| compound | system | functional | remark | result |
|---|---|---|---|---|
| hydroxylated α-cristobalite SiO2(101) (single silanols, 4.9 OH/nm²) | C atom (in C4H8O; bonded to 2 H and 2 C; one of 2 alike) of reacted butanal (turned into C4H9O2 (with OH from the slab, on Si)), coverage 0.61 per nm² | HSE06 ΔSCF on r²SCAN+rVV10 geometries | not checked against measurements; other products may be lower | core-level C 1s binding-energy shift (relative to C bonded to 2 H and 2 C in gaseous butanal, a mean over 2 such atoms) -0.88 eV |
| monoclinic HfO2(-111) fluorinated to 18.3 F atoms/nm² | C atom (bonded to 3 H and N; one of 8 alike) of intact adsorbed Zr(NMe2)4, coverage 0.76 per nm² | PBEsol ΔSCF on r²SCAN+rVV10 geometries | not checked against measurements; the surface is metastable, as it has a lower form; a bond of the surface opens | C 1s core-level shift (CLS) vs. gas-phase Zr(NMe2)4 C bonded to 3 H and N, mean of 8 alike atoms 1.32 eV |
| hydroxylated α-Al2O3(0001) surface with 5.1 terminal and 5.1 bridging OH groups per nm² | C atom (in C2H8N, which has no bond to the surface; bonded to 3 H and N; one of 2 alike) of reacted HNMe2 (turned into C2H8N (with H from the slab, with no bond to the surface)), coverage 0.73 per nm² | r²SCAN ΔSCF on r²SCAN+rVV10 geometries | not checked against measurements; other products may be lower | C 1s CLS referenced to C bonded to 3 H and N in free HNMe2 molecule 1.15 eV; initial-state part of the C 1s shift (relative to C bonded to 3 H and N in gaseous HNMe2) 1.97 eV; final-state (screening) part of the C 1s shift (relative to C bonded to 3 H and N in gaseous HNMe2) -0.82 eV |
| bare Si(100), with buckled dimers (p(2×2)) | C atom (in C5H5Mg; bonded to H, 2 C and Mg; one of 5 alike) of the adsorbed product of the step MgCp2 → Mg(C5H5)* + C5H5*, coverage 0.85 per nm² | PBEsol ΔSCF on r²SCAN+rVV10 geometries | not checked against measurements; the product may have lower forms | shift in carbon 1s binding energy from that of carbon bonded to H, 2 C and Mg in gaseous bis(cyclopentadienyl)magnesium -0.93 eV |
| Ru(0001) with 1 ML of H in fcc sites | C atom (in a molecule with no bond to the surface; bonded to H and 2 C; one of 5 alike) of intact adsorbed benzaldehyde, coverage 0.99 per nm² | RPBE ΔSCF on r²SCAN+rVV10 geometries | not checked against measurements; a charge-transfer final state, so the main line may lie higher | core-level C 1s binding-energy shift (relative to C bonded to H and 2 C in gaseous benzaldehyde, a mean over 5 such atoms, after adding the adsorbate-free surface's work function) -1.78 eV |
| bare Mo(110) slab | C atom (in C2H6NSi; bonded to 3 H and N; one of 2 alike) of reacted SiH3(NMe2) (split into C2H6NSi (on Mo) and 3 × H (on Mo)), coverage 0.89 per nm² | r²SCAN ΔSCF on r²SCAN+rVV10 geometries | not checked against measurements; other products may be lower; the hole is probably overscreened in this small cell; a charge-transfer final state, so the main line may lie higher | core-level C 1s binding-energy shift (relative to C bonded to 3 H and N in gaseous SiH3(NMe2), after adding the adsorbate-free surface's work function) -1.11 eV; final-state (screening) part of the C 1s shift (relative to C bonded to 3 H and N in gaseous SiH3(NMe2), after adding the adsorbate-free surface's work function) -1.80 eV |
| amorphous Si3N4 (NH2: 4.3 nm⁻², NH: 4.3 nm⁻²) | C atom (in a molecule with no bond to the surface; bonded to 2 H, O and C) of intact adsorbed EtOH, coverage 0.86 per nm² | HSE06 ΔSCF on r²SCAN+rVV10 geometries | not checked against measurements; one small patch, and a learned potential made the glass; the surface is metastable, as it has a lower form | shift in C 1s binding energy relative to C bonded to 2 H, O and C in gas-phase ethanol -1.50 eV |